Computed values

compound & space group & system & method & remark & result \\
\hline
HZO (HfZrO$_{4}$) & Pc, monoclinic & magnesium dopant on a hafnium site adjacent to a carbon dopant on an oxygen site, polar orthorhombic phase, Hf and Zr in alternate (001) planes, charge +2, on the O site with 2 Hf at 2.04 to 2.13 Å and 1 Zr at 2.17 Å, atom: C with 2 O at 1.30 to 1.33 Å, 1 Hf at 2.34 Å and 1 Mg at 2.34 Å, part of the defect & PBEsol ΔSCF on r²SCAN geometries & such values missed their lab check; less sure, as charge may have moved towards the hole & C 1s binding energy minus that of carbon substituting for oxygen in charge state -2 7.75 eV \\
Si$_{0.5}$Ge$_{0.5}$(100)-(2×1):H with one H per dimer atom & - & C atom (in C4H12HfO4; bonded to 3 H and O; C-O 1.40 Å; one of 3 alike) of reacted Hf(OMe)4 (inserted into a surface Ge-Si bond), surface concentration Γ = 0.82 nm⁻² & r²SCAN ΔSCF on r²SCAN+rVV10 geometries & not checked against measurements; one random arrangement of the alloy; other products may be lower & C 1s core-electron binding energy shift (ΔCEBE) from C bonded to 3 H and O in an isolated Hf(OMe)4 molecule -0.78 eV; initial-state part of the C 1s shift (relative to C bonded to 3 H and O in gaseous Hf(OMe)4) 0.67 eV; final-state (screening) part of the C 1s shift (relative to C bonded to 3 H and O in gaseous Hf(OMe)4) -1.45 eV \\
bare Mo(110) & - & C atom (bonded to 2 H, N and C) of intact adsorbed BuNH2, coverage 0.89 per nm² & PBEsol ΔSCF on r²SCAN+rVV10 geometries & not checked against measurements & core-level C 1s binding-energy shift (relative to C bonded to 2 H, N and C in gaseous BuNH2, after adding the adsorbate-free surface's work function) -0.58 eV \\
SiO$_{2}$ (amorphous, 4.1 surface OH per nm²) & - & C atom (in C16H41HfN4; bonded to 3 H and C; C-C 1.53 Å; one of 7 alike) of reacted Hf(NEt2)4 (turned into C16H41HfN4 (with H from the slab, on O)), surface concentration Γ = 0.34 nm⁻² & PBEsol ΔSCF on r²SCAN+rVV10 geometries & not checked against measurements; one small patch, and a learned potential made the glass; the surface is metastable, as it has a lower form; other products may be lower & core-level C 1s binding-energy shift (relative to C bonded to 3 H and C in gaseous Hf(NEt2)4) 0.26 eV \\